Simulation summary

compound  functional  N–C distance in the transition state, breaking bond [angstrom]  absolute value of the transition-state imaginary frequency, frozen slab [cm⁻¹]  net charge on the adsorbate at the saddle point (Bader partitioning) [e]  zero-point energy contribution to the forward activation barrier [eV]
scission of surface-bound CHNC into surface-bound CH and CN on the Al/Ru termination of RuAl(110)  rev-vdW-DF2  1.76  485  -1.35  -0.06